DFT results

According to BLYP, rhombohedral O4 Ti1 V1 in #166 (lattice parameters set to TiZrO4 values) has a net spin moment of 0.2 μ_B/atom. According to DFT-LDA, paraelectric hexagonal YMO (in the ferromagnetic phase) has a net spin moment of 0.8 μ_B/atom. In the lab, YMnO3 (hexagonal, P63cm) shows a saturation moment per atom of 0.04 μB (in a saturating field, average per Mn over oxygen-deficient strained film on Al2O3 with coexisting ferromagnetic and antiferromagnetic regions, SQUID magnetometry). At the DFT (r2SCAN) level, KFe2As2 in I4/mmm (+1% uniaxial strain along [100], other dimensions held) shows a net spin moment of 0.5 μ_B/atom. At the DFT (PBE) level, cubic Ag1 Cs2 F6 Ti1 in #225 (lattice parameters set to Rb2AgTiF6 values) shows a net spin moment of 0.1 μ_B/atom.